Calculations on ordered NbW2.5Mo2.5 (space group C2/m, #12) with MS2 yield a D(E) averaged from about 0.4 eV below to about 0.4 eV above E_F of 0.454 states/eV per atom.

Calculations on the La-Y-Ag compound LaY4Ag (space group P4/mmm, #123) with PBEsol yield a D(E) averaged from about 0.4 eV below to about 0.4 eV above E_F of 1.415 states/eV per atom.

With r2SCAN+SOC, we obtain for the Zr-Au-Zn compound ZrAuZn4 (space group P6/mmm, #191) a D(E) averaged from about 0.4 eV below to about 0.4 eV above E_F of 0.378 states/eV per atom.

With BEEF-vdW, we obtain for the hafnium zirconium bismuth antimonide HfZrBiSb (space group P-3m1, #164) a D(E) averaged from about 0.4 eV below to about 0.4 eV above E_F of 0.430 states/eV per atom.

With vdW-DF-C09, we obtain for a neutral Ag vacancy in Sr3Ag2 (space group R-3) (30-atom cell) a D(E) averaged from about 0.4 eV below to about 0.4 eV above E_F of 0.695 states/eV per atom.

With PBEsol, we obtain for Hf substituting for V (site 2 of 4) in ZrNb3V8 (space group P3m1) (1 in 24) a D(E) averaged from about 0.4 eV below to about 0.4 eV above E_F of 1.131 states/eV per atom.

Calculations on a neutral Cr vacancy (next to 8 Cr) in VCr3 (space group P4/mmm) (32-atom cell) with PBEsol yield a D(E) averaged from about 0.4 eV below to about 0.4 eV above E_F of 0.793 states/eV per atom.

Calculations on a neutral bismuth antisite on the titanium site in Cu-Ti-Bi compound CuTi2Bi3 (space group P-4m2, #115) (24 atoms/cell) with LDA yield a D(E) averaged from about 0.4 eV below to about 0.4 eV above E_F of 0.717 states/eV per atom.

With HISS, we obtain for mercury on the indium site in V4InC2Sb (space group P-6m2, #187) (substituted fraction x = 1/4) a D(E) averaged from about 0.4 eV below to about 0.4 eV above E_F of 0.443 states/eV per atom.

Calculations on a neutral silver antisite on the palladium site in Pd-Au-Ag compound Pd3Au3Ag (space group P63/m, #176) (28 atoms/cell) with r2SCAN (remark: doubtful: the average over energy may be far from the value at the Fermi level itself, and can even change the other way) yield a D(E) averaged from about 0.4 eV below to about 0.4 eV above E_F of 0.485 states/eV per atom.

Calculations on hafnium on the niobium site in niobium iron palladium antimonide Nb8Fe2PdSb4 (space group C2, #5) (substituted fraction x = 1/16) with optB88-vdW yield a D(E) averaged from about 0.4 eV below to about 0.4 eV above E_F of 0.763 states/eV per atom.

Calculations on boron on the carbon site (next to 3 Nb and 3 W) in tantalum niobium tungsten carbide Ta3Nb3W2C4 (space group P3m1, #156) (substituted fraction x = 1/16) with BEEF-vdW yield a D(E) averaged from about 0.4 eV below to about 0.4 eV above E_F of 0.393 states/eV per atom.

Calculations on Fe2Si (space group P-3m1) with r2SCAN (remark: doubtful) yield a D(E) averaged from about 0.4 eV below to about 0.4 eV above E_F of 0.422 states/eV per atom, a spin polarization P close to the Fermi level of 39.41 % and a maximum local spin moment of 2.761 Bohr magnetons.

With HSEsol, we obtain for Ti5GeSb2 (space group C2/c, #15) a D(E) averaged from about 0.4 eV below to about 0.4 eV above E_F of 0.546 states/eV per atom.

Calculations on the tantalum niobium nitride TaNbN (space group P-3m1, #164) with HSEsol yield a D(E) averaged from about 0.4 eV below to about 0.4 eV above E_F of 0.358 states/eV per atom.

With vdW-DF2, we obtain for a neutral missing gallium atom (site 1 of 2) in Zn-Ga-Al compound Zn2Ga3Al6 (space group R-3m, #166) (44 atoms/cell) a D(E) averaged from about 0.4 eV below to about 0.4 eV above E_F of 0.365 states/eV per atom.

With TM, we obtain for copper on the iron site (next to 4 Fe and 4 Ge) in inverse Heusler Fe2CoGe (25% Cu doping) (remark: doubtful: the cell isn't fully relaxed) a D(E) averaged from about 0.4 eV below to about 0.4 eV above E_F of 0.543 states/eV per atom, a spin polarization P close to the Fermi level of -22.65 %, a cell spin magnetic moment of 9.497 Bohr magnetons and a maximum local spin moment of 2.697 Bohr magnetons.

With r2SCAN, we obtain for a neutral missing hafnium atom (6-fold site) in Hf3AlC2 MAX phase (space group P63/mmc, #194) (36 atoms/cell) a D(E) averaged from about 0.4 eV below to about 0.4 eV above E_F of 0.254 states/eV per atom.

Calculations on S substituting for Se (site 2 of 2) in Sc4BiAsSe2 (space group P2/m) (1 in 8) with PBEsol yield a D(E) averaged from about 0.4 eV below to about 0.4 eV above E_F of 0.429 states/eV per atom.

Calculations on the manganese copper nitride Mn2Cu2N (space group P4/mmm, #123) with LDA yield a D(E) averaged from about 0.4 eV below to about 0.4 eV above E_F of 0.687 states/eV per atom, a spin polarization P close to the Fermi level of -38.22 % and a maximum local spin moment of 3.747 Bohr magnetons.

With LDA, we obtain for TaMoS2Se2 (space group P2/m, #10) a D(E) averaged from about 0.4 eV below to about 0.4 eV above E_F of 0.537 states/eV per atom.

With rev-vdW-DF2, we obtain for the La-Ir-Pt compound La3IrPt2 (space group C2/m, #12) a D(E) averaged from about 0.4 eV below to about 0.4 eV above E_F of 0.581 states/eV per atom.

With HSE06, we obtain for scandium on the titanium site in Ti2AlC MAX phase (space group P63/mmc, #194) (substituted fraction x = 1/16) a D(E) averaged from about 0.4 eV below to about 0.4 eV above E_F of 0.286 states/eV per atom.

With PBEsol, we obtain for the Ni-Cu-Al compound Ni3Cu2Al (space group C2/m, #12) a D(E) averaged from about 0.4 eV below to about 0.4 eV above E_F of 0.494 states/eV per atom.